Simulation summary

At the DFT (PBEsol) level, rocksalt NpS shows a net magnetization of 1.9 Bohr magnetons per atom.